Simulation summary

* amorphous InGaZnO4 (cooled at 270 K/ps), O atom (neighbours Ga at 1.86 Å (which has 4 O), Zn at 2.05 Å (4 O), In at 2.18 Å (6 O), In at 2.36 Å (6 O); 2.58 Å from the defect) at an O vacancy (charge 0; the missing O was bonded to 1 In, 2 Ga and 1 Zn; nearest metals In at 1.2 Å, Ga at 1.7 Å, Ga at 2.3 Å, Zn at 2.6 Å and In at 3.6 Å), 1 eV broadening, energy scale calibrated to ZnO's measured peak: r2SCAN with a full core hole (remark: such values missed their lab check; a learned potential made the glass) O K-edge absorption onset at a cross section of 0.25 Mb 532.16 eV, centre of gravity of the oxygen K-edge X-ray absorption spectrum over 528–548 eV 538.31 eV, oxygen K-edge absorption peak energy (1st of 3 peaks) 534.1 eV, energy of the 2nd of 3 maxima in the oxygen K-edge X-ray absorption spectrum 537.1 eV, E_peak (O K-edge absorption, peak 3 of 3) 539.9 eV